Simulation summary

[rev-vdW-DF2] CH(ads) on Mo(321), 1.11 nm² of surface per periodic cell (remark: the surface itself rearranges; at best metastable in rev-vdW-DF2): E_f per adsorbate at 11.7 nm⁻² (average, referenced to CH₄(g) and H₂(g)) = 0.62 eV
[optB88-vdW//rev-vdW-DF2] NH₂(ads) on Ir(211), 1.09 nm² of surface per periodic cell (remark: at best metastable in rev-vdW-DF2; lies above a mixture of thinner and denser layers in rev-vdW-DF2): E_f per adsorbate at 16.4 nm⁻² (average, referenced to NH₃(g) and H₂(g)) = 0.42 eV
[r2SCAN+rVV10//rev-vdW-DF2] adlayer of EtCp on Si-terminated IrSi(011) (axes b < a < c), 1.57 nm² of surface per periodic cell (remark: not checked against measurements): E_f per adsorbate at 5.1 nm⁻² (average, referenced to CH₄(g) and H₂(g)) = 7.30 eV
[r2SCAN+rVV10//rev-vdW-DF2] an adlayer of CN on Mo/N-terminated β-Mo2N(001), 1.08 nm² cell (remark: not checked against measurements; the surface itself rearranges): average formation energy ΔE_form per adsorbed species at 10.2 adsorbates/nm², with gaseous CH₄, NH₃ and H₂ as references = 2.63 eV, average formation energy ΔE_form per adsorbed species at 11.1 adsorbates/nm², with gaseous CH₄, NH₃ and H₂ as references = 2.80 eV, average formation energy ΔE_form per adsorbed species at 13.0 adsorbates/nm², with gaseous CH₄, NH₃ and H₂ as references = 3.06 eV